formula & symmetry & system & functional & remark & result \\
\hline
beta-Sr2SiO4 & P21/c & Ni substituting for Si, 1 in 4 & PBEsol & - & substitutional energy 8.7 eV \\
Sr2Ta2O7 & Cmcm & K substituting for Sr (12-fold site), 1 in 8 & r2SCAN & - & lattice constant a 3.966 Å; unit cell dimension b 27.27 Å; c-axis length 5.698 Å; average distance from the dopant site to its 12 nearest neighbors 2.827 Å; per-atom volume change ΔV/V$_0$ -0.019 % \\
PtNiCu$_2$Al$_6$ & #8 & - & MS0 & - & near-Fermi-level density of states (DOS, window half-width ≈ 0.2 eV) 0.192 states/eV per atom \\
4H-NbSe2 & P-6m2 & Rh substituting for Nb (site 2 of 3), 1 in 12 & rVV10 & - & near-Fermi-level density of states (DOS, window half-width ≈ 0.4 eV) 0.696 states/eV per atom \\
RuPdGa$_2$ (110) surface & #225 & film 10.7 angstroms in thickness & BEEF-vdW & doubtful: it includes the strain energy of another functional's geometry & surface energy per unit area 1.0 J m⁻² \\
SrMo$_2$Si$_2$C & #123 & Mo$_{\mathrm{i}}^{0}$, 24-atom supercell & PBEsol & - & near-Fermi-level density of states (DOS, window half-width ≈ 0.4 eV) 0.494 states/eV per atom \\
HgZn2S3 & - & (11-20) film, about 8 Å thick (on the ordered crystal's own axes) & HSEsol & - & E$_{vac}$ − E$_{CBM}$ 3.9 eV \\
SrCa$_2$Al (110) surface & #99 & film 8.2 angstroms in thickness & PBEsol & - & near-Fermi-level density of states (DOS, window half-width ≈ 0.2 eV) 0.956 states/eV per atom \\
In3Ga5As8 & Fmm2 & Ge substituting for As (next to 4 Ga), 1 in 16 & HSE06 & doubtful: it includes the strain energy of another functional's geometry & substitutional energy 1.6 eV \\
CsRbMgCrH6 & P3m1 & - & LDA+SOC & - & maximum atom-resolved spin moment 1.942 Bohr magnetons; maximum on-site orbital magnetic moment (absolute value) 0.024 Bohr magnetons \\
PtNi3Si5 & P3m1 & Pd substituting for Ni (next to 1 Pt and 7 Si), 1 in 12 & PBEsol & - & substitutional energy 0.4 eV \\
RuIr$_5$Ga$_4$ (110) surface & #123 & film 8.0 angstroms in thickness & vdW-DF-cx & - & vacuum work function 4.9 eV \\
SrAu2Al2 & P4/nmm & - & N12 & - & near-Fermi-level density of states (DOS, window half-width ≈ 0.2 eV) 0.438 states/eV per atom \\
MgHg$_2$Zn$_2$Te$_5$ (11-20) surface & #160 & film 8.9 angstroms in thickness & HSE06 & - & mean nearest-neighbour distance 2.684 Å; film thickness measured between the outermost atomic centers 7.575 Å; shortest interatomic distance 2.599 Å \\
HfNbIn & I4mm & - & PBEsol & - & near-Fermi-level density of states (DOS, window half-width ≈ 0.2 eV) 1.072 states/eV per atom; mean Fermi velocity ⟨v$_F$⟩ 2.396 10⁵ m/s \\
Ti$_2$W$_5$C$_3$N$_4$ & #156 & - & r2SCAN & - & lattice constant a 2.894 Å; c-axis length 19.73 Å \\
FeC$_6$N$_6$H$_8$O$_2$ & #12 & - & MGGAC & - & calculated widest DOS gap near the Fermi level E$_F$ 1.655 eV; calculated energy of the lowest unoccupied state relative to the highest occupied state 1.038 eV \\
Cd$_5$ZnS$_2$Se$_4$ & #157 & V$_{\mathrm{Se}}^{0}$ (site 1 of 2), 36-atom supercell & GW (G0W0 from r2SCAN) & - & calculated widest DOS gap near the Fermi level E$_F$ 2.369 eV; calculated energy of the lowest unoccupied state relative to the highest occupied state 2.369 eV \\
UPtGa$_5$ & #123 & Al$_{\mathrm{Ga}}$ (12-fold site), 10% Al substitution & PBEsol & not the ground state & near-Fermi-level density of states (DOS, window half-width ≈ 0.4 eV) 0.963 states/eV per atom; spin polarization ratio near the Fermi energy 39.92 %; net μ$_{spin}$ per cell 1.838 Bohr magnetons; maximum atom-resolved spin moment 0.856 Bohr magnetons \\
CoNi$_3$Si$_8$ & #65 & - & r2SCAN & - & lattice constant a 7.558 Å; unit cell dimension b 10.70 Å; c-axis length 3.781 Å \\
Mg$_2$Sc$_3$Pd$_4$ & #164 & - & PBEsol & - & volume per atom 17 Å3/atom \\
Sr$_2$PdZn & #160 & Zn$_{\mathrm{i}}^{0}$, 28-atom supercell & r2SCAN+D3(BJ)-ATM & - & near-Fermi-level density of states (DOS, window half-width ≈ 0.4 eV) 0.611 states/eV per atom \\
IrCoNi2Al4 & R-3m & neutral Ir vacancy, 32-atom cell, from the pure elements & PBEsol & - & formation enthalpy 1.4 eV \\
Ti$_5$Ge$_2$Si & #69 & Ge$_{\mathrm{Ti}}^{0}$ (14-fold site), 32-atom cell, chemical potentials of the pure elements & r2SCAN+SOC & doubtful: it includes the strain energy of another functional's geometry & formation enthalpy 2.1 eV \\
ZrS2 & R-3m & sheet, 1 layer & vdW-DF3-opt1 & - & electron band mass 0.47 m₀ \\
GaAl$_3$Sb$_4$ & #38 & - & HSE06 & - & calculated widest DOS gap near the Fermi level E$_F$ 1.151 eV; calculated energy of the lowest unoccupied state relative to the highest occupied state 1.151 eV \\
B20 NiSi & - & Mn$_{\mathrm{Si}}$, 1 of 16 replaced & r2SCAN & - & lattice constant a 4.470 Å; average distance from the dopant site to its 7 nearest neighbors 2.527 Å; per-atom volume change ΔV/V$_0$ 0.301 % \\
Cr$_2$Ti$_2$WC$_5$ & #166 & tungsten-site vanadium, 1 of 4 replaced & r2SCAN & - & lattice constant a 3.015 Å; c-axis length 36.45 Å; average distance from the dopant site to its 6 nearest neighbors 2.125 Å; per-atom volume change ΔV/V$_0$ -0.808 % \\
Sc3Rh2In4 & P-6 & Al substituting for In (12-fold site), 1 in 12 & HSE06 & - & near-Fermi-level density of states (DOS, window half-width ≈ 0.4 eV) 0.406 states/eV per atom \\
TiSn3S7Se & R3m & Cl substituting for S (site 3 of 3), 1 in 14 & optB86b-vdW & doubtful: it includes the strain energy of another functional's geometry & substitutional energy -0.8 eV \\
Nb$_3$MoRu$_2$ & - & slab model of the (010) surface, ≈13-Å-thick layer, film plane {110} in the underlying cubic frame, outermost Ru exchanged for Rh & r2SCAN & - & near-Fermi-level density of states (DOS, window half-width ≈ 0.2 eV) 0.614 states/eV per atom \\
Ti$_2$TaRu$_6$Al$_3$ & #164 & V$_{\mathrm{Al}}^{0}$ (site 2 of 2), 36-atom cell, chemical potentials of the pure elements & HSE06 & doubtful: it includes the strain energy of another functional's geometry & formation enthalpy 5.8 eV \\